First-principles data

[r²SCAN] Na4CuTeO6 in C2/c, (101) surface: surface energy γ = 0.8 J m-2
[GGA-PBEsol] Al₃VZr₂ (10-11) in R-3m, rhombohedral: surface energy γ = 2.0 J m-2
[r²SCAN] Zr6RuBi2 in P-62m, (10-10) surface: surface energy γ = 1.2 J m-2
[r²SCAN] C40 TaSi2 in P6222, (20-21) surface: surface energy γ = 2.3 J m-2